Simulation summary

Within r²SCAN-L, La2Ni4AlSi3 (space group P-4m2) (remark: doubtful: it includes the strain energy of another functional's geometry) is found to have a formation energy of -0.7 eV/atom. Within N12, BiLaO6Zn2 (space group R-3) (sheared by +5.4% between the [11-20] and [1-100] axes) (remark: doubtful) is found to have a hole mass (harmonic mean over directions) of 1.698 m_e. KO (space group Cmce) (uniaxial strain ∥ [100]: +1.5%) was studied in r²SCAN, where its calculated band gap equals 2.9 eV. Within GGA-PBEsol, NbO8ScTaY (space group P2) (uniaxial strain ∥ [100]: +1%) is found to have a volume of 12 Å³/atom.